The band of the scissor of CH2 bonded to C and N (mixed with the antisymmetric deformation of CH3 bonded to C; the lower in wavenumber of 2 such; one mode per cell) at the reacting site before the step O-H* + O-Hf(NEtMe)3* → (O)2Hf(NEtMe)2* + HNEtMe (earlier: Hf(NEtMe)4 binds at O-H and loses NEtMe as HNEtMe) on amorphous SiO₂ slab bearing 4.1 OH per square nanometer of surface (cell area 1.5 nm²) was studied in rev-vdW-DF2 (remark: not checked against measurements; one small patch, and a learned potential made the glass), where its IR intensity per cell with the field normal to the surface equals 0.0 km/mol.
Within r2SCAN+rVV10, the band of the bend of SiH bonded to Ge and two Si (2 modes per cell) at the reacting site after the step SiH2Cl* → SiH* + HCl(g) (at two bonded surface atoms (Ge-SiH2Cl and Ge-H)) on otherwise H-terminated Si(110) (cell area 1.3 nm²) (remark: not checked against measurements; this method's intensities are noisy on Si and Ge, and weak ones by twofold or more; the product may have lower forms) is found to have an IR intensity per cell with the field normal to the surface of 1.7 km/mol.